[DFT-r2SCAN] C substituting for Si near the SiO₂/4H-SiC interfaces on the (0001) and (000-1) faces, model 3, in 4H-SiC, 3.8 Å from C-face SiO₂/4H-SiC(0001̄) interface 2, site coordinated by 4 C (remark: one site in one model; shallow levels aren't counted): energetically favoured defect charge q throughout the energy gap of 4H-SiC = 0.00 e